Computed values

## Hf3PtSe8 in C2/m, monoclinic
N12 results
hole mass (harmonic mean over directions): 0.359 m_e

## Ba4SrCaO6 in C2/m
DFT-r2SCAN results
formation energy: -2.86 eV/atom

## Al5Mo in R-3c, rhombohedral, Mg substituting for Mo (Mg_Mo), 1 in 8
DFT-HSE06 results
density of states within about 0.4 eV of the Fermi level: 0.245 states/eV per atom

## Ba2SrCa in F-43m, Zr substituting for Ca, 1 in 8
DFT-r2SCAN results
lattice constant a: 9.555 Å
mean distance from the doped site to its 8 nearest neighbours: 3.858 Å
change in volume per atom: -2.758 %

## Cd3Hg3Zn2Se8 in Cmm2, neutral Zn vacancy (site 1 of 2), 32-atom cell
DFT-HSE06 results
calculated widest gap near the Fermi level: 1.072 eV
calculated gap between filled and empty levels: 0.000 eV

## AlBIn2Sb4 in Pmm2, orthorhombic
DFT-HSE06 results
calculated widest gap near the Fermi level: 0.343 eV
calculated gap between filled and empty levels: 0.343 eV

## CrHf2Si2 in P4/mbm, tetragonal
DFT-PBEsol results
lattice constant a: 6.416 Å
lattice constant c: 3.802 Å
density: 9.869 g/cm³
mean distance to the nearest neighbour: 2.497 Å
mean distance from Hf to its 15 nearest neighbours: 2.993 Å

## Br2Cl4Rb2Ti in I4/mmm, tetragonal
vdW-DF results
transverse speed of sound in a polycrystal: 1.495 km/s
elastic Debye temperature: 156.4 K

## ordered In0.5Ga0.5P0.25Sb0.75 in Amm2, orthorhombic, neutral Sb-on-P antisite (Sb_P), 32-atom cell
DFT-r2SCAN results
mean outward shift of the defect site's first shell of neighbours: 0.199 Å
largest shift of a host atom: 0.212 Å

## AgBa4Rh2 in I-42d, tetragonal, Pt substituting for Ag (Pt_Ag), 1 in 4
DFT-r2SCAN results
density of states within about 0.4 eV of the Fermi level: 0.445 states/eV per atom

## Cs4Cl3Br in I4/mmm, neutral Cs vacancy (next to 2 Br and 4 Cl), 32-atom cell
HLE16 results
calculated widest gap near the Fermi level: 6.957 eV
calculated gap between filled and empty levels: 0.000 eV

## VBr2I in Cmcm, Se substituting for Br, 1 in 16
r²SCAN+D3(BJ) results
remark: doubtful: the cells may be in different spin or electronic states, so their differences needn't come from the stated change
lattice constant a: 11.31 Å
lattice constant b: 6.910 Å
lattice constant c: 6.269 Å
change in volume per atom: -0.362 %